Within PET-OMat-S (machine-learned potential), Fe6CoSi7 (P4/mmm) is found to have a shear modulus (Hill average) of 109.1 GPa, a Young's modulus (Hill average) of 282.6 GPa, an elastic constant C11 of 377.6 GPa, an elastic constant C12 of 150.3 GPa, an elastic constant C13 of 165.5 GPa and an elastic constant C33 of 353.0 GPa.

hexagonal Cu6CoNi (P-6m2, #187) was studied in PET-OMat-S (machine-learned potential), where its shear modulus (Hill average) equals 57.94 GPa, its Young's modulus (Hill average) equals 154.7 GPa, its elastic constant C11 equals 249.8 GPa, its elastic constant C12 equals 133.5 GPa, its elastic constant C13 equals 90.67 GPa and its elastic constant C33 equals 275.7 GPa.

Within SevenNet-0 (machine-learned potential), triclinic K2SrZn2Se3S (P1, #1) (P1 chemical order, 44% hetero-pairs) is found to have a shear modulus (Hill average) of 9.97 GPa, a Young's modulus (Hill average) of 26.13 GPa, a highest zone-centre vibration of the computed cell of 279.2 cm⁻¹, an energy relative to the Cm order of -4.630 meV/atom, a Poisson's ratio (Hill average) of 0.310 and a longitudinal speed of sound in a polycrystal of 3.155 km/s.

hexagonal Fe6GaSn (P-6m2, #187) was studied in SevenNet-l3i5 (machine-learned potential), where its shear modulus (Hill average) equals 43.71 GPa, its Young's modulus (Hill average) equals 117.9 GPa, its elastic constant C11 equals 189.8 GPa, its elastic constant C12 equals 112.7 GPa, its elastic constant C13 equals 87.79 GPa and its elastic constant C33 equals 216.3 GPa.

Within PET-OMAD-S (machine-learned potential), monoclinic Bi2ScS4Cl (C2/m, #12) is found to have a shear modulus (Hill average) of 29.05 GPa, a Young's modulus (Hill average) of 72.75 GPa, a Poisson's ratio (Hill average) of 0.252, a longitudinal speed of sound in a polycrystal of 3.872 km/s, a transverse speed of sound in a polycrystal of 2.229 km/s and an elastic Debye temperature of 262.0 K.

Within PET-OMat-S (machine-learned potential), monoclinic Mn4CoGa (C2/m, #12) is found to have a shear modulus (Hill average) of 61.53 GPa, a Young's modulus (Hill average) of 141.6 GPa, a Poisson's ratio (Hill average) of 0.151, a longitudinal speed of sound in a polycrystal of 4.284 km/s, a transverse speed of sound in a polycrystal of 2.747 km/s and an elastic Debye temperature of 394.3 K.

Cs2TiCl4IBr (I4mm) was studied in MACE-MPA-0 (machine-learned potential), where its shear modulus (Hill average) equals 4.28 GPa, its Young's modulus (Hill average) equals 10.38 GPa, its elastic constant C11 equals 14.96 GPa, its elastic constant C12 equals 4.98 GPa, its elastic constant C13 equals 2.92 GPa and its elastic constant C33 equals 7.07 GPa.

Within LDA, trigonal LiGeBiSe3 (P3m1, #156) is found to have a shear modulus (Hill average) of 28.04 GPa, a Young's modulus (Hill average) of 70.68 GPa, an elastic constant C11 of 95.99 GPa, an elastic constant C12 of 30.27 GPa and an elastic constant C13 of 30.81 GPa.

Within MACE-MPA-0 (machine-learned potential), rhombohedral Al5P4As (R-3m, #166) is found to have a shear modulus (Hill average) of 46.74 GPa, a Young's modulus (Hill average) of 120.3 GPa, an elastic constant C11 of 156.1 GPa, an elastic constant C12 of 63.72 GPa, an elastic constant C13 of 65.56 GPa and an elastic constant C33 of 147.2 GPa.

Within PET-OMat-S (machine-learned potential), monoclinic Bi4Se3 (C2/m, #12) is found to have a shear modulus (Hill average) of 8.94 GPa, a Young's modulus (Hill average) of 22.88 GPa, a Poisson's ratio (Hill average) of 0.279, a longitudinal speed of sound in a polycrystal of 1.953 km/s, a transverse speed of sound in a polycrystal of 1.081 km/s and an elastic Debye temperature of 111.5 K.

Within PET-OMAD-S (machine-learned potential), orthorhombic Ga7N3As3Sb (Imm2, #44) is found to have a shear modulus (Hill average) of 38.74 GPa, a Young's modulus (Hill average) of 102.0 GPa, a Poisson's ratio (Hill average) of 0.316, a longitudinal speed of sound in a polycrystal of 4.964 km/s, a transverse speed of sound in a polycrystal of 2.573 km/s and an elastic Debye temperature of 328.6 K.

Within PET-OMAD-S (machine-learned potential), ZnInSiN3 (Cc) is found to have a shear modulus (Hill average) of 84.89 GPa, a Young's modulus (Hill average) of 218.5 GPa, a Poisson's ratio (Hill average) of 0.287, a longitudinal speed of sound in a polycrystal of 6.960 km/s, a transverse speed of sound in a polycrystal of 3.804 km/s and an elastic Debye temperature of 554.6 K.